amorphous In-Ga-Zn-O (In:Ga:Zn = 1:2:1), O atom (bonded to 2 In and 1 Ga; 2.78 Å from the defect) at an O vacancy holding one H (charge +1; as H on metal; the missing O was bonded to 1 In, 2 Ga and 1 Zn; nearest metals Ga at 1.8 Å, In at 2.0 Å, Ga at 2.5 Å, Zn at 2.6 Å and Ga at 3.7 Å) / HSE06 on r2SCAN geometries (remark: such values missed their lab check; a learned potential made the glass) / electric quadrupole coupling constant C_Q of the O-17 nucleus: 5.04 MHz
gas-phase reaction [Ag(Me-amd)]2 → 2 Ag(Me-amd), Me-amd: N,N'-dimethylacetamidinato / ωB97M(2)//PBE0-D3(BJ) (remark: not checked against measurements) / enthalpy change of dissociation at 298 K: 314.1 kJ/mol
ligand-elimination step Rh(CH2CHCH2)* + O* → Rh* + CH2CH(CH2)O* on Rh(211) / harmonic transition-state theory on optB88-vdW//rev-vdW-DF2 (remark: the same calculation in rev-vdW-DF2 missed its lab check on barriers) / lg(kf/s⁻¹) at 200 °C, site-normalised, unit coverages: -7.7 / lg(kf/s⁻¹) at 300 °C, site-normalised, unit coverages: -4.2 / lg(kf/s⁻¹) at 400 °C, site-normalised, unit coverages: -1.8 / base-10 logarithm of the per-site reverse rate constant in s⁻¹ at 300 °C and unit coverages: 8.4
a-InGaZnO4, Zn atom (bonded to 4 O; 2.84 Å from the defect) at interstitial H (charge -1; as H on metal; nearest metals Zn at 1.7 Å, Zn at 1.7 Å, Zn at 2.6 Å, Zn at 2.8 Å and Zn at 3.3 Å) / LAK on r2SCAN geometries (remark: such values missed their lab check; a learned potential made the glass; usually not the lowest form at this charge; includes a lasting rearrangement of the glass) / QCC C_Q for Zn-67: 24.5 MHz
MnP-type NiSi(010) / CsCl-type NiAl(110) junction, sequence from the lowest layer up, 3:8 near-coincidence of surface cells, strains within 2.8%, 6° rotation between one crystal's close-packed rows and the next's / PBEsol + Landauer transport (remark: the same calculation in r2SCAN missed its lab check on sharp joins of pure metals; an idealized interface; a lower structure may exist) / RA product: 1.30 fΩ m² / mean probability of reflection for electrons arriving from the underlying NiSi: 37.4 % / mean backscattering probability for electrons from the upper NiAl: 63.1 % / specific Landauer conductance (per unit area): 0.3876 ×10¹⁵ S/m²
pre-reaction complex of the gas-phase oxidative addition RhCl(CO)2 + HI → RhHClI(CO)2, spin singlet / ωB97M-V//ωB97X-D3(BJ) (remark: not checked against measurements) / enthalpy minus the summed enthalpies of the isolated reactants, all at 298 K: -76.0 kJ/mol
reaction Mo((CH3)3CN)2(N(CH3)2)(NH3)* → Mo((CH3)3CN)2(N(CH3)2)* + NH3* on Mo/N-terminated β-Mo2N(001) / harmonic transition-state theory on optB88-vdW//rev-vdW-DF2 (remark: the same calculation in rev-vdW-DF2 missed its lab check on barriers; the program warned about an electronic state; the barrier may be too low, as DFT didn't follow the whole path) / log10(k1/s⁻¹), forward step, T = 200 °C: 10.7 / log10(k1/s⁻¹), forward step, T = 300 °C: 11.0 / log10(k1/s⁻¹), forward step, T = 400 °C: 11.2 / base-10 logarithm of the per-site reverse rate constant in s⁻¹ at 300 °C and unit coverages: 4.9
the gas-phase dissociation TaFCl⁺ → TaF⁺ + Cl / ωB97M-V//ωB97X-D3(BJ) (remark: not checked against measurements) / fragmentation energy at 0 K: 4.72 eV
a-C:H (36 at.% H, C96H54), one CH4 molecule, in the limiting constriction of one cell, whose centre lies 1.65 Å from the nearest atom of the undistorted network, shortest contact 1.74 Å for H···H / rev-vdW-DF2 on r2SCAN+rVV10 geometries (remark: not checked against measurements; the glass is a bond-switching model) / overall permeation barrier along the optimal minimum-energy path (MEP) through the glass, referenced to the isolated gas species: 2.20 eV / Ea for diffusion (highest transition state on the easiest route through the glass vs. the most stable site): 2.63 eV
the gas-phase reaction Ba(OtBu)2 → Ba(OtBu) + OtBu / a collision-limit estimate on PBE0-D3(BJ) (remark: not checked against measurements) / upper limit of log10 k∞ (k∞ in s⁻¹) at 200 °C: -23.5 / upper limit of log10 k∞ (k∞ in s⁻¹) at 300 °C: -16.2 / upper limit of log10 k∞ (k∞ in s⁻¹) at 400 °C: -11.1
gas-phase formation of MoO2(CH3O)Cl and HCl from MoO2Cl2 and CH3OH by protonolysis / PW6B95-D3(BJ)//ωB97X-D3(BJ) (remark: the same calculation in ωB97M-V missed its lab check on transition metals' reaction enthalpies) / ΔH_rxn at 298 K: 5.6 kJ/mol
adsorbate-free TaC(100), etch step Cl2(g) → 2 Cl (each on 1 Ta) (Cl2 breaking its Cl-Cl bond), A = 1.29 nm² per surface cell / r2SCAN+rVV10 (remark: not checked against measurements) / ΔE_rxn (separated reactants → product): -5.33 eV